According to PBEsol, Cr4AgCdSe8 in F-43m has a bulk modulus of 77 GPa.

According to r2SCAN, PdPt6Ni5 in Immm has a density of electronic states g(E) within roughly 0.4 eV on either side of the Fermi level of 1.050 states/eV per atom, an electron spin polarization in an energy window around E_F of -52.09 % and a maximum atom-resolved spin moment of 0.962 μB.

At the r2SCAN level, bcc Sn (at 1.5 GPa) shows a unit-cell edge length a of 3.739 Å, a density of 7.544 g/cm^3, a nearest-neighbor distance averaged over all atoms of 3.238 Å, a distance from tin to the closest atom in its first coordination shell of 3.238 Å, a distance from tin to the furthest atom in its first coordination sphere of 3.238 Å and a (V − V_0)/V_0 of -2.750 %. As measured, Sn (A5, I41/amd) at ambient pressure has a density of 7.3 g/cm³ (298 K).

At the MS-PBEl level, V2Al5Fe in Cmmm (at 10 GPa) shows a net magnetization of 0.62 Bohr magnetons per atom.